compound & case & functional & result \\
\hline
second intermediate formed during Si–N scission of the Si3N4 model cluster SiF₃-N(SiH₃)₂ by HF₂⁻ in water & 2 further explicit waters, etchant at 1 mol/L, associative path; at this point: adduct & B3LYP-D4/C-PCM & Si-N distance (bond to the leaving group) 1.824 Å \\
first transition state in the aqueous cleavage of the Si-N bond of Si(OPO(OH)2)(OH)2-NHSiH3 (a cluster model of nitride in phosphoric acid) by HF with HCl & 3 further explicit waters, etchant at 1 mol/L, its parts already together, associative path; at this point: Si-F forms and H transfer & B3LYP-D4/C-PCM & Si-N distance (bond to the leaving group) 1.821 Å; magnitude of the imaginary frequency 178 cm-1; Si-F distance (forming bond) 2.374 Å; angle between the forming bond and the bond to the leaving group 173 degrees \\
transition state of the gas-phase ligand exchange Mo((CH3)3CN)2(N(CH3)2)2 + SiH2Cl2 → MoH((CH3)3CN)2(N(CH3)2) + SiHCl2N(CH3)2 & singlet reaction channel & ωB97X-D3(BJ) & Si-N distance (forming bond) 1.86 Å; Si-N Mayer bond order (forming bond) 0.75 \\
the second transition state in the aqueous cleavage of the Si-N bond of Si(NHSiH3)(OH)2-NHSiH3 (a cluster model of silicon nitride) by HF with HCl & 3 further explicit waters, etchant at 1 mol/L, its parts already together, associative path; at this point: Si-N breaks & B3LYP-D4/C-PCM & Si-N distance (bond to the leaving group) 2.640 Å; magnitude of the imaginary frequency 122 cm-1 \\
second transition state in the aqueous cleavage of the Si-N bond of Si(NHSiH₃)₂(NH₂)-NH₂ (a silicon nitride cluster model) by OH⁻ with N(CH₃)₄⁺ & 3 further explicit waters, etchant at 1 mol/L, its parts already together, associative path; at this point: H transfer & B3LYP-D4/C-PCM & Si-N distance (bond to the leaving group) 1.907 Å; magnitude of the imaginary frequency 884 cm-1 \\
TS2 structure for aqueous-phase Si–N scission of Si(CH₂SiH₃)(OH)₂-NHSiH₃ (a molecular model of SiCN) by the H₂F₃⁻ anion & 3 further explicit waters, etchant at 1 mol/L, associative path; at this point: Si-N breaks & B3LYP-D4/C-PCM & Si-N distance (bond to the leaving group) 2.418 Å; magnitude of the imaginary frequency 121 cm-1 \\
the second transition state in the aqueous cleavage of the Si-N bond of Si(NH2)2F-NHSiH3 (a cluster model of silicon nitride) by OH⁻ & 6 further explicit waters, etchant at 1 mol/L, associative path; at this point: H transfer & B3LYP-D4/C-PCM & Si-N distance (bond to the leaving group) 1.921 Å; magnitude of the imaginary frequency 1011 cm-1 \\
second transition state in the aqueous cleavage of the Si-N bond of Si(NH₂)(OH)₂-NH₂ (a silicon nitride cluster model) by OH⁻ with N(CH₃)₄⁺ & 3 further explicit waters, etchant at 1 mol/L, its parts already together, associative path; at this point: H transfer & B3LYP-D4/C-PCM & Si-N distance (bond to the leaving group) 1.752 Å; magnitude of the imaginary frequency 829 cm-1 \\
first transition state in the aqueous cleavage of the Si-N bond of Si(OSi(OH)3)(OH)2-NHSiH3 (a cluster model of nitride with silica on it) by OH⁻ with N(CH3)4⁺ & 3 further explicit waters, etchant at 1 mol/L, its parts already together, associative path; at this point: Si-O forms and H transfer & B3LYP-D4/C-PCM & Si-N distance (bond to the leaving group) 1.727 Å; magnitude of the imaginary frequency 465 cm-1; Si-O distance (forming bond) 1.996 Å; angle between the forming bond and the bond to the leaving group 84 degrees \\
the intermediate in the aqueous cleavage of the Si-N bond of Si(CH3)2(NH2)-NHSiH3 (a cluster model of SiCN) by OH⁻ with N(CH3)4⁺ & 3 further explicit waters, etchant at 1 mol/L, its parts already together, associative path; at this point: adduct & B3LYP-D4/C-PCM & Si-N distance (bond to the leaving group) 1.772 Å; Si-O distance (new bond) 2.006 Å; angle between the new bond and the bond to the leaving group 83 degrees \\